First-principles data

crystal & symmetry & system & method & remark & result \\
\hline
Mg₂CaBN₃ & P6₃/mmc, No. 194 & -1% biaxial strain in the (0001) plane & MACE-MPA-0 (machine-learned potential) & - & volume 14.2 Å^3/atom \\
NbMoSeTe₃ & P3m1, No. 156 & +1.5% biaxial strain in the (0001) plane & DFT (r2SCAN) & - & electronic density of states near the Fermi level (within about 0.2 eV) 0.268 states/eV per atom; spin polarization near the Fermi level -56.35 %; largest on-site spin moment 0.605 μ_B \\
Ti₂RuSi₂ & P4/mbm, No. 127 & - & WC & - & electronic density of states near the Fermi level (within about 0.2 eV) 0.619 states/eV per atom \\
RbK₂F₃ & Immm, No. 71 & - & DFT-PBEsol & - & min. optical phonon freq. at Γ (imag. as negative) -85.21 cm^-1 \\
ZrNbSiC & P-6m2 & - & HISS & - & volume 14.6 Å^3/atom \\
SnPb₃S₈ & R-3, No. 148 & - & r²SCAN+rVV10 & - & CBM effective mass 0.69 m_0 \\
HfPtO4 & I41md & - & WC & without LO-TO splitting & highest-frequency Γ mode without LO–TO splitting 781 cm^-1 \\
LiAuAs₂ & C2/m, No. 12 & - & r²SCAN+rVV10 & doubtful: the gap is so narrow that the bands may be inverted & hole eff. mass (directional harmonic avg.) 0.295 m_0 \\
GaAlB₂P₄ & Pm, No. 6 & -1.6% biaxial strain in the (100) plane & hybrid DFT (HSE06) & - & calculated band gap Eg 0.96 eV \\
BaMoBiO₆ & P312, No. 149 & - & SevenNet-l3i5 (machine-learned potential) & - & volume 17.6 Å^3/atom \\
Mg2Cd3S4Se & Imm2 & -0.75% biaxial strain in the (001) plane & DFT (r2SCAN) & - & min. optical phonon freq. at Γ (imag. as negative) 40.38 cm^-1; orientationally averaged electronic relative permittivity εr,∞ 4.831; long-wavelength refractive index n∞ averaged over polarisation directions 2.198 \\
CaLaAgGa & F-43m & - & HSEsol & - & min. optical phonon freq. at Γ (imag. as negative) 73.08 cm^-1 \\
GaIn₃Sb₃As & Pmm2, No. 25 & - & optB88-vdW & - & Debye temperature from elastic wave velocities 199.5 K \\
L12 NiAu₃ & - & - & MACE-MPA-0 (machine-learned potential) & - & enthalpy of formation 0.10 eV atom⁻¹ \\
InGa₄AlNP₅ & Cm, No. 8 & - & PET-MAD-S 1.6 (machine-learned potential) & - & arithmetic mean of the Voigt and Reuss shear moduli 50.34 GPa; Young's modulus E in the Hill approximation 126.2 GPa; maximum zone-centre phonon frequency ω_max of the modelled cell 542.1 cm^-1; enthalpy of mixing ΔH_mix from the Cm end members In₅AlNP₅ and Ga₅AlNP₅ -40.39 meV per atom; Poisson's ratio (Voigt–Reuss–Hill average) 0.253; Vickers hardness (empirical model) 7.601 GPa \\
Be₃MgTe₄ & P-43m, No. 215 & - & hybrid DFT (HSE06) & - & volume 25.0 Å^3/atom \\